r2SCAN+rVV10 run on Cs4Y3NpTe8 [R-3m] finished: Y–Te nearest-neighbor distance = 3.11 angstrom, Np–Te nearest-neighbor distance = 3.16 angstrom, Cs–Te nearest-neighbor distance = 3.75 angstrom
DFT-r2SCAN run on La2RhGa5 [Cmcm] finished: average QTAIM atomic volume of La = 22.2 Å³, average QTAIM atomic volume of Rh = 25.5 Å³, average QTAIM atomic volume of Ga = 19.5 Å³
DFT-r2SCAN run on Pd2 Sc1 Si2 [Cmc2₁] finished: mean Bader charge on scandium atoms = 1.63 e, mean Bader charge on palladium atoms = -0.88 e, mean Bader charge on silicon atoms = 0.07 e
r2SCAN+rVV10 shifted to the HSE06 gap run on Br6 Gd1 In1 [C2] finished: direct-transition absorption onset at α = 1 × 10⁴ cm⁻¹ = 3.86 eV, calculated absorption onset energy minus bandgap = 0.16 eV, direct-transition absorption onset at α = 10 × 10⁴ cm⁻¹ = 4.11 eV, direct-transition absorption coefficient α(589 nm) = 0.00 per μm, ideal solar conversion efficiency of a 0.5 micron thick PV cell without phonon-assisted absorption = 0.2 %
r2SCAN+U run on B6 Cu9 O22 Ti2 [P1̄] finished: 3d-projected electron count per Cu site in the occupied bands = 9.2, occupied Cu 3d band center relative to the valence band maximum = -3.29 eV, 3d-projected electron count per Ti site in the occupied bands = 1.9, occupied Ti 3d band center relative to the valence band maximum = -3.56 eV, 2p-projected electron count per B site in the occupied bands = 1.1, occupied B 2p band center relative to the valence band maximum = -5.12 eV
r2SCAN+rVV10 run on Cs5 Np1 O5 [C2/m] finished: net spin moment = 0.0 μB/atom
DFT-r2SCAN run on In2 Mg1 Zr1 [P4/mmm] finished: DOS at EF = 0.30 per eV per atom
DFT-r2SCAN run on Al7 Si5 U4 [I4/mmm] finished: C_abs/V of a small sphere in water (400–700 nm) = 13 μm²/μm³, C_abs/V of a small sphere in water (700–1350 nm) = 4.3 μm²/μm³
DFT-HSE06 run on La4GeSeS2 [P2/m] finished: calculated band-gap energy = 0.0 eV
DFT-HSE06 run on CuHfZrS4 [Imma] finished: calculated band-gap energy = 0.0 eV
DFT-r2SCAN run on Rh3 Si2 Zr1 [C2/m] finished: worst-axis resistivity scaling figure of merit ρ0 × λ = 46.4 ×10⁻¹⁶ Ω m²
r2SCAN+rVV10 run on Cs3PaCl7 [Cm] finished: mean Bader charge on cesium atoms = 0.88 e, mean Bader charge on protactinium atoms = 2.52 e, mean Bader charge on chlorine atoms = -0.74 e